Simulation summary

orthorhombic Ag2SiSeS2 (Cmc21, no. 36) was studied in r2SCAN+rVV10, where its compression modulus equals 56 GPa. monoclinic B5C2 (C2/c, no. 15) was studied in r2SCAN+rVV10, where its compression modulus equals 269 GPa. Within r²SCAN, orthorhombic CeTiN2 (Pnma, no. 62) is found to have a compression modulus of 201 GPa. Within r²SCAN, orthorhombic NaCu2AsS4 (Pmn21, no. 31) is found to have a compression modulus of 58 GPa. KBa3Bi4O12 (P-42m) was studied in r2SCAN+rVV10, where its compression modulus equals 122 GPa. Within r²SCAN, tetragonal Y5Cd2Bi (I4/mcm, no. 140) is found to have a compression modulus of 56 GPa. tetragonal KNbO2F (P4/mmm, no. 123) was studied in r²SCAN, where its compression modulus equals 144 GPa. Within r2SCAN+rVV10, tetragonal BaPdC2 (P41, no. 76) is found to have a compression modulus of 88 GPa.